Calculated properties

[r2SCAN+rVV10 with HSE06 band edges] P6/mmm LaZn5(10-10) on Fm-3m CaSe(100) (remark: this method failed a lab check: a barrier's change between two metals on one substrate): electron barrier = 0.91 eV, hole barrier = 1.94 eV
[r2SCAN+rVV10 with HSE06 band edges] YB6(111) on ZnGa2O4(111) (remark: this method failed a lab check: a barrier's change between two metals on one substrate): electron barrier = -0.53 eV, hole barrier = 4.95 eV
[r2SCAN with hybrid band edges] amorphous Sm0.6Ti0.4O1.7 on GaN (remark: a learned potential made the glass; this method failed a lab check: barrier for electrons; 4f levels left out): electron barrier = 1.175 eV
[r2SCAN+rVV10 with HSE06 band edges] Pt(111) on Te2O5(001) (remark: this method failed a lab check: a barrier's change between two metals on one substrate): electron barrier = 1.06 eV, hole barrier = 2.28 eV